Calculated properties

Task: estimate the DFT-r2SCAN result for an O atom (bonded to 4 In; 2.49 Å from the defect) at an O vacancy holding two H (charge 0; as two H on metals; the missing O was bonded to 2 In and 1 Ga; nearest metals Ga at 1.9 Å, In at 2.3 Å, In at 2.3 Å, In at 3.5 Å and Zn at 4.0 Å) in low-density amorphous structure of InGaZnO4 at 4.75 grams per cubic centimetre (remark: such values missed their lab check; a learned potential made the glass; the sign means little, as η is near 1).
Answer: C_Q(¹⁷O) 1.89 MHz and quadrupolar asymmetry 0.90

Task: estimate the HSE06 on r2SCAN geometries result for an O atom (bonded to 3 Ga at 1.84 to 1.89 Å) in amorphous mixed oxide of indium, gallium and zinc in the atomic proportions 1:3:2 (quenched sample no. 5, free of defects) (remark: such values missed their lab check; a learned potential made the glass).
Answer: C_Q(¹⁷O) 5.56 MHz